[HSE06 hybrid DFT] SnSb₃ (space group Pmm2), As on the Sb site (next to 2 Sb and 4 Sn), 1 in 24 (remark: doubtful: the cells may differ in a second way, such as a distortion that only some of them made, so their differences needn't come from the stated change): density of states within about 0.4 eV of the Fermi energy = 0.391 states/eV per atom
[HSEsol] SnMgYb (10-10) (space group P-62m), 13.0 Å film: calculated E_gap = 0.00 eV